Simulation summary

compound, symmetry, functional, remark, Pugh's ratio B/G, longitudinal speed of sound [km/s], transverse wave speed c_T [km/s], average sound velocity [km/s], θ_D [K], glass limit of κ_lat [W m⁻¹ K⁻¹]
ordered LaTe0.8S0.2, I4/mmm, r2SCAN+rVV10, "metallic, and in good metals electrons carry most of the heat", 2.25, 3.95, 2.09, 2.33, 218, 0.45